Computed values

[ωB97M-V//r2SCAN+rVV10] SF6 adsorbed at the a-HfO2 surface with an F density of 6.7 per nm², 0.84 intact molecules per nm² (remark: not checked against measurements; one small patch, and a learned potential made the glass; the surface is metastable, as it has a lower form): adsorption energy (negative if bound) = -0.54 eV
[PBEsol] α-cristobalite SiO2(101) slab bearing 4.9 single silanols (≡Si-OH) per square nanometer of surface, band of the Hf-O stretch of OH bonded to Al and Hf (mixed with the Al-O stretch of OH bonded to Al and Hf; one mode per cell) at the reacting site after the step Hf-O-H* + AlMe3 → Hf-O-AlMe2* + CH4 (earlier: HfCl4 binds at O-H and loses Cl as HCl, then H2O replaces the grafted group's Cl with OH, releasing HCl (three times)), in-plane cell area of 1.6 nm² (remark: not checked against measurements; the product may have lower forms; rough, from few k-points): infrared intensity (per cell, summed over both in-plane directions) = 130 km/mol